First-principles data

formula & symmetry & theory & result \\
\hline
La-Ti-Pd compound La$_{2}$TiPd$_{9}$ & P4/mmm, #123 & r2SCAN & density 10.30 g/cm³; energy above competing phases 21 meV/atom; cohesive energy 4.87 eV/atom; states at Fermi level 0.26 per eV per atom \\
Y$_{4}$CuS$_{3}$ (yttrium copper sulfide) & Cmmm, #65 & r2SCAN & density 4.93 g/cm³; energy above competing phases 35 meV/atom; cohesive energy 5.40 eV/atom; states at Fermi level 0.63 per eV per atom \\
Pt2GaSb & P-6m2 & r2SCAN & density 12.80 g/cm³; energy above competing phases 42 meV/atom; cohesive energy 4.74 eV/atom; states at Fermi level 0.36 per eV per atom \\
Cu$_{15}$Mg$_{8}$GeO$_{32}$ & P1, #1 & r2SCAN+U & density 4.63 g/cm³; energy above competing phases 112 meV/atom \\